At the DFT-LDA level, the (1 0 0) surface of PrFe₂GaSb (No. 107) (6.1-Å-thick slab) (remark: doubtful) shows a work function Φ of 4.0 eV.

According to PBEsol+D3(BJ), a sheet of Zn2Sn2Se3Te3 (Cm) (2 layers) (remark: doubtful) has a work function Φ of 4.6 eV.

According to DFT (PBE), the (001) surface of C49 HfSi2 (Cmcm) (5.5 Å film) has a work function Φ of 4.3 eV. When HfSi2 (Cmcm) is measured, the work function is 4.51 eV (298 K).

According to DFT-LDA, the (1 0 0) surface of Z phase (NbCrN) (7.5-Å-thick slab) (remark: doubtful: the cells may be in different spin or electronic states, so their differences needn't come from the stated change) has a work function Φ of 4.2 eV.

At the DFT (PBE) level, a (100) film of TiO₂ (~9 Å thick, outermost O replaced by Te) shows a work function Φ of 4.6 eV.

At the r2SCAN meta-GGA level, the (0 0 1) surface of B11 ZrAg (No. 129) (19.6-Å-thick slab) shows a work function Φ of 4.0 eV.

According to RPBE, the Vac_Sb (q = 0) defect in a sheet of GeBiSbTe₄ (calculated in a cell of 28 atoms) (remark: doubtful) has a work function Φ of 4.9 eV.

According to DFT (PBEsol), the (0 0 1) surface of ReTe₂ (No. 205) (13.1-Å-thick slab) has a work function Φ of 4.6 eV.

According to r²SCAN+rVV10, a (100) film of ordered W₀.₆Mo₀.₄ (around 13 Å thick, {211} surface in the parent cubic setting, substitutional Ru on the outermost W sites) has a work function Φ of 4.7 eV.

At the DFT (PBEsol) level, the (0 0 1) surface of Ta₂WSi₆ (No. 21) (19.6-Å-thick slab) shows a work function Φ of 4.1 eV.

At the DFT (PBEsol) level, the (101̄0) surface of RhCo (No. 166) (5.3-Å-thick slab) shows a work function Φ of 4.4 eV.

According to DFT (PBEsol), the (1 0 0) surface of ordered W₀.₅Mo₀.₅N (No. 44) (8.5-Å-thick slab) has a work function Φ of 4.5 eV.

According to r2SCAN meta-GGA, the (1 0 0) surface of rutile VO₂ (6.8-Å-thick slab) has a work function Φ of 5.6 eV. In the lab, VO2 (P21/c) shows a work function of 4.81 eV.

According to PW91, the (1 0 1) surface of φ-AgIn₂ (No. 140) (13.4-Å-thick slab) has a work function Φ of 4.0 eV.

At the r²SCAN+SOC level, the (0 1 0) surface of LiAuAsCl (No. 59) (9.5-Å-thick slab) shows a work function Φ of 4.7 eV.

According to r2SCAN meta-GGA, the (110) surface of NiCu2 (Immm) (10.2 Å film) has a work function Φ of 5.0 eV.

At the AM05 level, the (0 0 1) surface of MnP-type NiSi (8.3-Å-thick slab) shows a work function Φ of 4.3 eV. When NiSi (Pnma) is measured, the work function is 4.84 eV (approximate value).

According to DFT (PBE), the (100) surface of PdAg3 (Pnnm) (7.5 Å film) has a work function Φ of 4.6 eV.

At the DFT (PBE) level, the (001) surface of PdAu (P2/m) (4.6 Å film) shows a work function Φ of 5.4 eV.

At the DFT-LDA level, the (110) surface of FePt2Ni (P4/mmm) (7.7 Å film) shows a work function Φ of 5.3 eV.

According to DFT-LDA, the (112̄0) surface of rhombohedral perovskite LaCuO₃ (8.2-Å-thick slab) has a work function Φ of 6.4 eV.

According to r2SCAN meta-GGA, the (1 1 0) surface of Co₂PdNi (No. 47) (6.2-Å-thick slab) has a work function Φ of 4.9 eV.

According to rev-vdW-DF2, the (0 1 0) surface of ordered NiSi₀.₅Ge₀.₅ (No. 26) (11.3-Å-thick slab) has a work function Φ of 4.6 eV.

According to DFT (PBE), the (0 0 1) surface of RuNiSi₂ (No. 4) (4.6-Å-thick slab) has a work function Φ of 4.4 eV.

According to DFT (PBEsol), the (1 1 0) surface of ZrTaC₂ (No. 123) (6.9-Å-thick slab) has a work function Φ of 3.3 eV.

According to DFT (PBE), the (1 1 0) surface of rocksalt LuS (No. 225) (5.6-Å-thick slab) has a work function Φ of 2.6 eV.

According to DFT (PBEsol), the (101̄1) surface of SrAl₂Si₂ (No. 164) (13.0-Å-thick slab) has a work function Φ of 3.6 eV.

At the PBE+D3(BJ) level, a sheet of NbMoS₂Se₂ (No. 6) (number of layers: 2) shows a work function Φ of 5.7 eV.

According to r²SCAN+D3(BJ), a sheet of WReS4 (C2/m) (2 layers) has a work function Φ of 4.4 eV.

At the rev-vdW-DF2 level, a sheet of 1T-TiSSe (P3m1) (4 layers) (remark: doubtful) shows a work function Φ of 5.7 eV.

According to DFT (PBEsol), the (1 1 0) surface of NbRu₂Ti (No. 225) (4.4-Å-thick slab) has a work function Φ of 4.4 eV.

According to DFT (PBEsol), the (1 1 0) surface of Ni₂CuZn₃ (No. 123) (3.8-Å-thick slab) has a work function Φ of 4.4 eV.